{"compound": "Ta4AlC3", "space_group": "P63/mmc", "system": "dilute O solute on C's site", "method": "r2SCAN", "remark": "with a chemical potential of -0.37 eV for the replaced atom", "dissolution energy from the elemental solute [eV]": -2.32}
{"compound": "AlCo₂Si₂", "space_group": "P3̄m1", "system": "dilute solid solution of titanium", "method": "r2SCAN", "remark": "it replaces Al; with a chemical potential of -0.3 eV for the replaced atom", "dissolution energy from the elemental solute [eV]": -0.34}
{"compound": "La₃Ni₃Zn", "space_group": "Cmcm", "system": "dilute solid solution of niobium", "method": "r2SCAN", "remark": "it replaces Zn; with a chemical potential of -0.55 eV for the replaced atom", "dissolution energy from the elemental solute [eV]": 1.13}
{"compound": "Cu₂GeTe₃", "space_group": "Imm2", "system": "dilute B on the Ge site", "method": "r²SCAN+rVV10", "remark": "with a chemical potential of -0.14 eV for the replaced atom", "dissolution energy from the elemental solute [eV]": 0.79}